DFT-r2SCAN gives an O vacancy in amorphous In2O3 (180-atom sample no. 6) (remark: a learned potential made the glass; not checked against measurements; the RPA puts such levels lower in energy; the neutral vacancy may ionise in a larger cell) a defect level +2/0 below E_C (positive = below the CBM), with each charge state at its minimum-energy site of -0.79 eV.
HSE06 (relaxed in HSE06) gives N on O's site in amorphous In-Ga-Zn oxide (In:Ga:Zn = 1:4:1) (at an O site originally bonded to Ga at 1.85 Å, Ga at 1.91 Å, Ga at 2.01 Å) (remark: a learned potential made the glass; not checked against measurements, and a related check on crystals missed; the RPA puts such levels lower in energy; one site in one model; includes a lasting rearrangement of the glass) an E_CBM - E(+/-) of 0.80 eV.
DD-PBE0 predicts that interstitial H in amorphous In-Hf oxide (In:Hf = 5:1) (mean over sites) (remark: a learned potential made the glass; not checked against measurements; some of its traps are shallow in r2SCAN, and may ionise in a larger cell) has an E_CBM - E(+/-) of -0.38 eV and a thermodynamic transition level ε(+1/-1) measured downwards from the CBM, after any downhill hop in each charge state of -0.34 eV.
DFT-HSE06 predicts that O at an interstitial site in amorphous In-Ga-Zn oxide (In:Ga:Zn = 2:1:1 at. ratio) (site where it relaxes to a peroxide ion in the 0 charge state, with one O coordinated to In at 2.12 and 2.22 Å and the other to Zn at 2.01 Å and In at 2.16 Å) (remark: a learned potential made the glass; not checked against measurements, and a related check on crystals missed; a single hole may be bound too weakly; one site in one model) has an E_CBM - E(0/-) of -0.07 eV, an E_CBM - E(-/2-) of 0.75 eV and an E(-/2-) - E_VBM of 1.50 eV.